Calculated properties

* low-density a-InGaZnO₄ (ρ = 5.53 g/cm³), O atom (bonded to 2 In and 1 Ga; 3.12 Å from the defect) at an O vacancy (charge +2; the missing O was bonded to 1 In, 1 Ga and 1 Zn; nearest metals Ga at 2.0 Å, Zn at 2.1 Å, In at 2.3 Å, Ga at 2.6 Å and Ga at 3.3 Å): r2SCAN (remark: such values missed their lab check; a learned potential made the glass; includes a lasting rearrangement of the glass) nuclear quadrupole coupling constant C_Q of ¹⁷O 5.38 MHz, quadrupolar asymmetry parameter η_Q 0.57